- Cu$_2$CdSnTe$_2$Se$_2$ (Fmm2, No. 42): HSE06 calculated minimum direct band gap 0.49 eV
- Fe8Co11Ge4 (P-42m), elements: metals: r2SCAN E$_{form}$ of the lowest-energy stoichiometric antisite pair 0.40 eV
- copper germanium telluride (Imm2, No. 44): r2SCAN net magnetic moment μ 0.0 μ_B/atom
- Mg3W2O10 (P42/mnm), element: O: r2SCAN+U energy to create one oxygen vacancy on a crystal facet 0.05 eV
- HfZr$_2$N$_4$ (112) surface (I-42d, No. 122): r2SCAN (remark: may be polar) surface energy γ 2.1 J m-2
- Mg3Hg2Be5F20 (I41/a): r2SCAN atomic volume 10 Å^3/atom
- LaIr (Cmcm, No. 63): r2SCAN+rVV10 atomic volume 24 Å^3/atom
- Rb$_3$BiO (Cm, No. 8), $\mathrm{H_{i}}$ center: r2SCAN+rVV10, against HSE06's band edges donor CTL below the CB minimum 0.78 eV, E$_A$ − E$_V$ 0.46 eV, ionization energy of the deepest defect level, measured from the nearer band edge 0.46 eV, defect formation energy of interstitial hydrogen in the +1 charge state for E$_F$ at the top of the valence band 0.51 eV
- ZnAu$_2$SnS$_4$ (I-4, No. 82): r2SCAN+rVV10 atomic volume 22 Å^3/atom
- Ni4GaSi7 (P-43m), (111) surface, no spin: PBEsol surface energy γ 1.3 J m-2
- Na$_2$ZnNiO$_4$ (P2/c, No. 13), neutral $\mathrm{v_{O}}$ center: r2SCAN+U total magnetic moment difference (cell with one vacancy minus perfect cell) 0.00 μB
- BiSn5Se6 (P21/m): rev-vdW-DF2 mass per unit volume 6.47 g/cm³, E$_{hull}$ (compound itself excluded from the hull) 36 meV atom⁻¹, electronic density of states at the Fermi level N(E$_F$) 0.22 per eV per atom
- LiAg$_3$PbTiO$_6$ (C2, No. 5): r2SCAN mass per unit volume 6.98 g/cm³, E$_{hull}$ (compound itself excluded from the hull) 32 meV atom⁻¹, cohesive energy 4.32 eV atom⁻¹
- Na$_3$LiMo$_6$Se$_8$ (P1, No. 1): r2SCAN bulk modulus B$_0$ 48 GPa
- radium telluride (100) surface (Fm-3m, No. 225): the study of adsorption in HSE06 (starting from r2SCAN+rVV10's structures) HSE06 adsorption energy of S 0.37 eV
- Ac3Os4Ge13 (I-4m2): r2SCAN calculated band gap E$_g$ 0.0 eV